Simulation summary

## MoGeSi (I4mm, #107), +3% biaxial strain in the (001) plane
PET-OMAD-S (machine-learned potential) results
energy relative to the unstrained structure: 29.78 meV per atom
mean in-plane stress (negative in compression): 10.81 GPa

## Ge2C3 (R-3m)
rVV10 results
a: 2.908 Å
lattice parameter c: 47.56 Å
density ρ: 5.187 g cm⁻³
⟨dNN⟩: 1.791 Å
minimum first-shell coordination distance d_min of Ge: 1.930 Å
longest Ge bond length in the first coordination shell: 2.555 Å

## Na2ZnSiO4 (Pc, #7), +2.4% biaxial strain in the (001) plane, other dimensions held
HSE06@PBE results
calculated direct band gap: 5.059 eV

## SnSiC2 (P-4m2), +3% biaxial strain in the (110) plane
HSE06@PBE results
calculated direct band gap: 2.670 eV